Computed values

tetragonal V2PdAu5 (I4/mmm) | hybrid DFT (HSE06) (remark: doubtful: it includes the strain energy of another functional's geometry) | ΔH_mix relative to VPd3 (Pm-3m) and VAu3 (Pm-3m) -15.82 meV per atom